{"formula": "Cu", "sg": "Fm-3m, No. 225", "case": "Mn_Cu–Cl_Cu defect pair, supercell size: 108 sites", "xc": "PBEsol on rescaled r²SCAN geometries", "remark": "not checked against measurements; only an order of magnitude, with no vibrational entropy", "log10 of the equilibrium association constant K = [XY]/([X][Y]) in dilute solution at 100 °C (pair and free-solute concentrations per host atom)": 2.3, "log10 of the equilibrium association constant K = [XY]/([X][Y]) in dilute solution at 400 °C (pair and free-solute concentrations per host atom)": 2.0}
{"formula": "Ru", "sg": "P63/mmc, No. 194", "case": "Si_Ru + C_i defect complex, supercell size: 96 sites", "xc": "PBEsol on rescaled r²SCAN geometries", "remark": "not checked against measurements; the interaction reaches far, so further shells and periodic images may matter; only an order of magnitude, with no vibrational entropy", "log10 of the equilibrium association constant K = [XY]/([X][Y]) in dilute solution at 100 °C (pair and free-solute concentrations per host atom)": 2.6, "log10 of the equilibrium association constant K = [XY]/([X][Y]) in dilute solution at 400 °C (pair and free-solute concentrations per host atom)": 1.9}
{"formula": "Ni1 Si1", "sg": "Pnma, No. 62", "case": "C-H complex (off-center substitutional C at the Ni site, interstitial H), MnP prototype, 96 atoms in the defect-free supercell", "xc": "PBEsol on rescaled r²SCAN geometries", "remark": "not checked against measurements; may include binding to the vacancy beside C; the interaction reaches far, so further shells and periodic images may matter; only an order of magnitude, with no vibrational entropy", "log10 of the equilibrium association constant K = [XY]/([X][Y]) in dilute solution at 100 °C (pair and free-solute concentrations per host atom)": 12.0, "log10 of the equilibrium association constant K = [XY]/([X][Y]) in dilute solution at 400 °C (pair and free-solute concentrations per host atom)": 6.8}
{"formula": "Mo", "sg": "Im-3m", "case": "H-P pair (interstitial H and P on Mo's site), 108-site supercell", "xc": "PBEsol on rescaled r²SCAN geometries", "remark": "not checked against measurements; may not be converged with the k-mesh; only an order of magnitude, with no vibrational entropy", "log10 of the equilibrium association constant K = [XY]/([X][Y]) in dilute solution at 100 °C (pair and free-solute concentrations per host atom)": 1.9, "log10 of the equilibrium association constant K = [XY]/([X][Y]) in dilute solution at 400 °C (pair and free-solute concentrations per host atom)": 1.6}